PtLa (Cmcm) by r2SCAN -> volume 25.3 Å³ per atom
MgLu4Ge4 (Pnma) by r2SCAN -> net magnetic moment 0.00 μB per atom
PrRu3B2 (P6/mmm) by r2SCAN (remark: 4f moments left out) -> net magnetic moment 0.00 μB per atom
(21-34)-oriented WMg3O6 surface (R-3) by r2SCAN+U -> surface energy 1.28 J/m²
Nd5GeSe4 (I4/m), (100) surface by r2SCAN -> surface energy 0.80 J/m²
InMg2AgTe4 (I-42m) by HSE06 -> lattice thermal conductivity along a at 300 K by the Boltzmann equation in HSE06 3.25 W/(m K), lattice thermal conductivity along b at 300 K by the Boltzmann equation in HSE06 3.25 W/(m K), lattice thermal conductivity along c at 300 K by the Boltzmann equation in HSE06 3.15 W/(m K), free path beyond which half of the heat is carried at 300 K by the Boltzmann equation in HSE06 112.9 nm, mean lattice thermal conductivity with one isotope of each element at 300 K by the Boltzmann equation in HSE06 3.26 W/(m K), share of the heat-carrying phonons' scattering that is by four-phonon collisions at 300 K by the Boltzmann equation in HSE06 26.4 %
(211)-oriented TaIrO4 surface (I41md) by r2SCAN (remark: may be polar) -> surface energy 1.70 J/m²
Sc5Si3 (P63/mcm) by r2SCAN, from the optical spectrum -> plasma energy of the free electrons 1.87 eV